Crystal, Space group, System, Method, Remark, Result, experiment
Sr2TlIO6, #146, -, GW (G₀W₀@PBE), -, calculated Eg^dir 4.191 eV, -
Ba2Mg2AlGa5, C222, -, HSE, -, DOS within ~0.4 eV of EF 0.296 states/eV per atom; max. Γ phonon freq. (computed cell) 245.9 cm⁻¹; excess enthalpy over a mechanical mixture of I-4m2 BaMgGa3 and I-4m2 BaMgAl3 -19.35 meV per atom, -
Al2BAs3, #119, +1.5% biaxial strain in the (001) plane, LDA+SOC, -, calculated E_gap 0.6 eV, -
V2Pd2C, #166, -, GGA-PBEsol, -, "in-plane ρλ product 5.672 10⁻¹⁶ Ω m²; product of resistivity and electron mean free path along the c direction 16.38 10⁻¹⁶ Ω m²; isotropic Poisson ratio (VRH) 0.329; polycrystalline longitudinal sound velocity 6.028 km s⁻¹; speed of sound (shear waves, polycrystal) 3.045 km s⁻¹; Debye characteristic temperature from elastic data 442.7 K", -
RbSnGaF6, #1, -, GGA-PBEsol, -, calculated Eg^dir 4.593 eV, -
In5As3S3, #25, -, GGA-PBEsol, -, calculated E_gap 0.2 eV, -
Ba2AlTaO6, #225, on the lattice of Sr2AlTaO6, r²SCAN, without LO-TO splitting, highest phonon wavenumber at q = 0 (without LO–TO splitting) 860 cm⁻¹, -
Ag2Au2SnPbO4, #5, +0.5% biaxial strain in the (001) plane, DD-r²SCANH, -, calculated Eg^dir 2.030 eV, -
CuZrGe, #139, on the lattice of CuTiGe, r²SCAN, doubtful, isotropically averaged Drude plasma energy 4.454 eV; basal-plane Drude plasma energy ħω_p 4.590 eV; intraband plasma energy for polarisation parallel to the c axis 4.171 eV; product of resistivity and electron mean free path along the c direction 18.84 10⁻¹⁶ Ω m², -
Cs2KH6N3, #8, -, r²SCAN, -, cell volume per atom 17 Å³/atom, -
Ca5Au2O8, I4/mmm, -, SG4, -, electron effective mass 0.54 m0, -
Ga3NPAs, #8, -, DFT-LDA, -, calculated E_gap 0.0 eV, -
TlPS2Se2, P1, -, r²SCAN, doubtful, directional harmonic mean hole mass ⟨1/mh*⟩⁻¹ 0.697 m0, -
Na2PbHgCl6, R3, +1.5% uniaxial strain along [1-100], r²SCAN, -, static dielectric constant ε0 13, -
2H-WSe2, -, +4.5% biaxial strain in the (0001) plane, GW (G₀W₀@HSE06), -, calculated E_gap 0.9 eV, WSe2 (P63/mmc): band gap 1.2 eV (n-type)
Zr2GaSb3, #115, -, optB88-vdW, -, cell volume per atom 23 Å³/atom, -